Calculated properties

1. free-OH-terminated a-SiO$_{2}$, reconstructed, then dosed with HF at 5.5 nm⁻², recoil ejection of SiF2(OH) from the surface, recoil group: whole SiF$_{2}$(OH), direction: outward normal, surface attachment: 1 Si-O bond, depth of group's Si below highest atom: 1.40 Å, cell: 1.45 nm², temperature: 0 K: r2SCAN (remark: a learned potential made the glass; on a coarse k-mesh that may miss the band edges) calculated slab E$_{g}$ before the momentum kick 6.50 eV